{"compound": "W2MoN5", "space_group": "Pc, no. 7", "method": "r²SCAN", "volume [Å³ per atom]": 11.2}